| compound | system | functional | mean platinum–ring nitrogen bond length [Å] | average Pt–OH bond length [Å] | mean Pt–O(water) bond distance [Å] | number of H-bonds donated to outer-shell waters | number of hydrogen bonds accepted from outer-sphere water molecules |
|---|---|---|---|---|---|---|---|
| aqueous [Pt(CH3N5)(OH)4(H2O)] | octahedral, singlet, ligand bound by 1 ring N, protonated at ring N; ligand, in any protonation state: 5-aminotetrazolate | B3LYP-D4/C-PCM with 12 explicit outer waters | 2.041 | 2.012 | 2.078 | 7 | 7 |